Calculated properties

When ZrRh5Al4 (P4/mmm) is calculated with r²SCAN, the density of states at the Fermi level is 0.28 per eV per atom.
When Mo5MnRh6 (Cmmm) is calculated with r²SCAN, the density of states at the Fermi level is 0.55 per eV per atom.
We ran r²SCAN on Mg2InGa5 (Pbam) and found that its plasma frequency ω_p is 8.30 eV, its v_F,rms is 12.3 ×10⁵ m/s, its ρλ is 9.35 ×10⁻¹⁶ Ω m², its minimum plasma energy ħω_p is 8.16 eV, its maximum plasma energy ħω_p is 8.45 eV and its ρ_0λ along the best axis is 8.83 ×10⁻¹⁶ Ω m².
When La6MnSn2S14 (P3) is calculated with r²SCAN, the band gap pressure coefficient is -5.4 meV/GPa, the calculated band gap volume deformation potential is 0.32 eV, the d ln μ/d ln V of the magnetic moment μ is 0.00 and the B is 58.6 GPa.